DFT results

Calculations on Ba3CaO4 [Pm-3m, cubic] with r²SCAN yield an incompressibility of 81 GPa.
Calculations on FeCoPd4Ni5 [Cm, monoclinic] with MACE-MPA-0 (machine-learned potential) yield an incompressibility of 186 GPa.
With GGA-PBEsol, we obtain for AuTlS2 [P4/mbm, tetragonal] an incompressibility of 32 GPa.
With GGA-PBEsol, we obtain for Pd5Au4Ag2 [P-1] an incompressibility of 177 GPa.
Calculations on YBiSb4O8BrCl [I4mm, tetragonal] with SG4 yield an incompressibility of 80 GPa.
Calculations on Co2Sn3 [P63/mmc, hexagonal] with MACE-MPA-0 (machine-learned potential) yield an incompressibility of 105 GPa.
Calculations on NiBiO4 [I41md, tetragonal] with CHGNet 0.3.0 (machine-learned potential) yield an incompressibility of 91 GPa.
With PET-OMat-S (machine-learned potential), we obtain for Hf2Ni3 [Cmce, orthorhombic] an incompressibility of 162 GPa.
Calculations on Ti2Co3NiAl10 [Amm2, orthorhombic] with MACE-MPA-0 (machine-learned potential) yield an incompressibility of 129 GPa.
With PET-MAD-S 1.6 (machine-learned potential), we obtain for HfTiPd4Al2 [P-6m2] an incompressibility of 154 GPa.
Calculations on GdPd2Ge2 [Fmmm, orthorhombic] with GGA-PBEsol yield an incompressibility of 123 GPa.
Calculations on AgCdGaTe2Se [Cc, monoclinic] with PET-OMat-S (machine-learned potential) yield an incompressibility of 40 GPa.